Within r²SCAN+rVV10, the band of the O-H stretch of weakly hydrogen-bonded OH bonded to Si (2 modes per cell) at the reacting site before the step O-MoCl4* + BEt3 → O-MoEtCl3* + BEt2Cl (earlier: MoCl5 binds at O-H and loses Cl as HCl) on (101)-oriented alpha-cristobalite SiO<sub>2</sub> with 4.9 Q3 Si-OH surface sites per nm² (1.6 nm² per periodic cell) is found to have a mean length of the stretching bonds of 0.968 Å, a Cartesian force constant between the bond's two atoms (along the bond) of 46.6 eV/Å² and a hydrogen-bond length from H to Cl or O of 2.31 Å.